Calculated properties

compound; symmetry; system; theory; remark; result
LiCu2F5; Cmcm; [001] axis strained uniaxially by +1.2%; PBEsol; -; net magnetic moment μ 0.2 μB/atom
Mg2CrB6; P6/mmm; -; PBEsol; doubtful; average DOS within approximately ±0.2 eV of the Fermi level 0.399 states/eV per atom
Ga4SnO8; C2/m; -; MACE-MPA-0 (machine-learned potential); -; average volume per atom 12 Å³/atom
ScNbMo2Fe2; Imm2; -; PBE; -; wavenumber of the lowest-lying optical phonon at the Brillouin zone centre (negative if imaginary) 88.95 cm^-1
EuZn2PAs; P3m1; -; SevenNet-0 (machine-learned potential); without LO-TO splitting; highest Γ-point phonon frequency 245 cm^-1
GeC5Si2; Cm; -2% uniaxial strain along [100]; revPBE; -; computed direct band gap 1.851 eV
BiGa; Fm-3m; -; PBE; -; "average DOS within approximately ±0.2 eV of the Fermi level 0.605 states/eV per atom; Fermi velocity averaged over the Fermi surface 12.39 10⁵ m/s"
GeSi3C3Sn; P3m1; pressurized to 6 GPa; r2SCAN; -; "cell length a 3.331 angstrom; lattice constant c 11.28 angstrom; mass density 4.776 g/cc; mean nearest-neighbour (NN) spacing 1.968 angstrom; minimum distance from C to its nearest neighbors 1.837 angstrom; longest C bond length in the first coordination shell 2.200 angstrom"